According to MACE-MPA-0+D3(BJ) (machine-learned potential), ordered Cd₀.₄Zn₀.₆S₀.₆Se₀.₄ [#160] has an incompressibility of 63 GPa. According to DFT-PBE, Zn₄S₃O [#215] has an incompressibility of 80 GPa. At the SevenNet-l3i5 (machine-learned potential) level, ordered ScTa₀.₅Nb₀.₅O₄ [#1] shows an incompressibility of 107 GPa. At the PET-OMAD-S (machine-learned potential) level, Cs₄SnPbCl₁₂ [#123] shows an incompressibility of 10 GPa. According to MACE-MPA-0 (machine-learned potential), SnPbGe₂Si₁₆ [#6] has an incompressibility of 75 GPa. According to SevenNet-l3i5 (machine-learned potential), Ti2Ni2GePt [Pmn21] (remark: doubtful: it relaxed to a cell whose proportions differ from the given one's by over 8%) has an incompressibility of 154 GPa. At the DFT-PBEsol level, Mn2PdNi [P4/mmm] shows an incompressibility of 165 GPa. According to EAM (force field), NiCu₂Au [#10] has an incompressibility of 112 GPa. At the MACE-MPA-0 (machine-learned potential) level, ScVMnCo [P4mm] shows an incompressibility of 132 GPa. At the MACE-MPA-0 (machine-learned potential) level, ordered Sn₀.₅Si₀.₅SSe [#1] shows an incompressibility of 16 GPa. According to MACE-MPA-0 (machine-learned potential), In4AsPO10 [P1] has an incompressibility of 85 GPa. At the DFT-r2SCAN level, In4PN3 [P-43m] shows an incompressibility of 113 GPa.